First-principles data

Ti2Ge (I4/mmm), (001) surface, slab: large | the study of adsorption in BEEF-vdW (on RPBE's structures) | BEEF-vdW ensemble uncertainty in the Cl adsorption energy: 0.39 eV | σ(E_ads) of OH from the BEEF-vdW ensemble: 0.38 eV | BEEF-vdW error estimate for the adsorption energy of Cl relative to that of OH: 0.07 eV